fluorinated α-Al2O3(0001) with 10.2×10¹⁴ F/cm², top Al atom (originally bonded to 3 F and 3 O) carrying 2 NH3, 1.37 nm² cell of a rebuilt version of the surface by r2SCAN+rVV10 (remark: a state may be metastable; the surface has many rebuilt forms, and lower ones may exist) => Δz of the Al atom (positive outward) 0.17 Å